r²SCAN-L run on TaMo₃SSe₇ (space group Pm, #6) finished: N(E) within ~0.4 eV of EF = 0.308 states/eV per atom
r2SCAN meta-GGA run on ZrCoGe (space group Pnma, #62), uniaxial [010] strain of +2% finished: N(E) within ~0.4 eV of EF = 0.688 states/eV per atom, total energy per atom referenced to zero strain = 3.948 meV per atom, tension-positive uniaxial stress = 3.883 GPa
HISS run on ZrRhGa (space group Pnma) finished: N(E) within ~0.4 eV of EF = 0.283 states/eV per atom, ΔE (vs. P6̄2m phase) = 33.78 meV per atom
MS2 run on ordered Sn₀.₅₆₂₅Si₀.₄₃₇₅ (space group P3m1, #156), ε_biax = -0.75% in the (0001) plane finished: N(E) within ~0.4 eV of EF = 0.163 states/eV per atom
HSE06 hybrid DFT run on ZrTeSe (space group P1) finished: N(E) within ~0.4 eV of EF = 0.234 states/eV per atom
HSE12s run on VWB₄ (space group Pmma, #51) finished: N(E) within ~0.4 eV of EF = 0.314 states/eV per atom
HSE06 hybrid DFT run on Zr₄ZnCdC (space group P1̄, #2) finished: N(E) within ~0.4 eV of EF = 0.531 states/eV per atom
optB86b-vdW run on U2Fe3Al (space group P63/mmc) (remark: doubtful) finished: N(E) within ~0.4 eV of EF = 1.570 states/eV per atom, spin polarization near the Fermi level = -21.31 %, maximum atom-resolved spin moment = 0.910 μ_B
DFT-LDA run on SrCu₂O₃ (space group Pmmn, #59), ε_biax = +0.8% in the (010) plane finished: N(E) within ~0.4 eV of EF = 0.299 states/eV per atom, total energy per atom referenced to zero strain = 1.023 meV per atom, mean biaxial stress (tension positive) = 1.495 GPa
HSE06 hybrid DFT run on Zr₃TaNb₈ (space group R3m, #160) finished: N(E) within ~0.4 eV of EF = 1.294 states/eV per atom
DFT-LDA run on NbSn₃SSe₇ (space group P3m1, #156) finished: N(E) within ~0.4 eV of EF = 0.234 states/eV per atom
HSE06 hybrid DFT run on TiAlRu (space group Pmma) finished: N(E) within ~0.4 eV of EF = 0.440 states/eV per atom
PBEsol+SOC run on U₄ReOsAl₆ (space group P3̄m1, #164), uniaxial [0001] strain of +3% finished: N(E) within ~0.4 eV of EF = 1.730 states/eV per atom, maximum atom-resolved spin moment = 1.612 μ_B, maximum absolute site-resolved orbital moment m_orb = 1.035 μ_B
vdW-DF-cx run on MnIrO4 (space group P21), on the lattice of MnCoO4 finished: N(E) within ~0.4 eV of EF = 0.445 states/eV per atom, spin polarization near the Fermi level = 30.46 %, maximum atom-resolved spin moment = 2.667 μ_B
r2SCAN meta-GGA run on NbMoCo (space group P2/m, #10) finished: N(E) within ~0.4 eV of EF = 1.016 states/eV per atom
PBEsol+SOC run on Cr₄AlN₃ (space group P6₃/mmc, #194) finished: N(E) within ~0.4 eV of EF = 0.788 states/eV per atom, maximum atom-resolved spin moment = 2.373 μ_B, maximum absolute site-resolved orbital moment m_orb = 0.030 μ_B